Simulation summary

Crystal & Symmetry & Theory & Remark & Calculated E$_{onset}$ − E$_{g}$ [eV] & Direct-transition absorption onset at α = 10 × 10⁴ cm⁻¹ [eV] & Direct contribution to the absorption coefficient at 589 nm [per μm] & Ideal solar conversion efficiency of a 0.5 micron thick PV cell without phonon-assisted absorption [%] \\
\hline
Pr$_{2}$RhNpO$_{8}$ & P$\bar{1}$ & r²SCAN shifted to the HSE06 gap & 4f levels left out & 0.05 & 3.01 & 1.6 & 23.1 \\
Ba$_{3}$Ce$_{2}$ZrAs$_{6}$ & C2/m & r²SCAN+rVV10 shifted to the HSE06 gap & - & 0.50 & 1.11 & 44 & 11.4 \\
SrMnPuO$_{6}$ & P$\bar{3}$1c & r²SCAN shifted to the HSE06 gap & - & 0.03 & 4.02 & 0.00 & 6.9 \\
K$_{2}$ReOCl$_{5}$ & Pnma & r²SCAN+rVV10 shifted to the HSE06 gap & - & 0.03 & 4.37 & 0.00 & 11.0 \\
K2Fe2Br7 & P-1 & r²SCAN+U+rVV10 shifted to the HSE06 gap & - & 0.70 & 3.24 & 0.00 & 5.6 \\
Cs$_{3}$Re$_{2}$OF$_{10}$ & I4/mmm & r²SCAN shifted to the HSE06 gap & - & 1.28 & 3.10 & 0.00 & 2.2 \\
K$_{3}$Tl$_{3}$ZrO$_{8}$ & R$\bar{3}$m & r²SCAN shifted to the HSE06 gap & - & 0.66 & 3.42 & 0.00 & 5.8 \\
Sr2CrWO6 & P21/c & r²SCAN+U shifted to the HSE06 gap & - & 0.97 & 1.48 & 0.82 & 4.7 \\
Sr$_{2}$VN$_{3}$ & C2/c & r²SCAN shifted to the HSE06 gap & - & 0.02 & 3.14 & 0.00 & 11.1 \\
PdIrVO$_{6}$ & P$\bar{3}$1c & r²SCAN shifted to the HSE06 gap & - & 0.01 & 0.86 & 75 & 26.3 \\
CsGaS$_4$U & P2$_1$/m & r²SCAN+rVV10 shifted to the HSE06 gap & - & 0.01 & 3.45 & 0.00 & 14.0 \\
Cs$_{2}$LiVS$_{4}$ & Fddd & r²SCAN+rVV10 shifted to the HSE06 gap & - & 0.21 & 3.09 & 0.00 & 7.3 \\